Simulation summary

Within DFT-PBEsol, In8TeSeS2 [Pmm2, orthorhombic] (SL with (m, n) = (2, 2)) is found to have a volume of 25.9 Å³/atom. HfZrNi2Si4 [P4mm, tetragonal] was studied in HSE12, where its volume equals 14.9 Å³/atom.